## Fr2NaAcCl6 (R-3)
HSE06 hybrid DFT results
computed Eg^dir: 6.23 eV
mass density: 4.18 g/cm³
decomposition energy (negative if stable): -17 meV atom⁻¹

## tetragonal BaY2Mo2O3N4 (I4/mmm)
r2SCAN+rVV10 results
volume per atom: 13 A^3/atom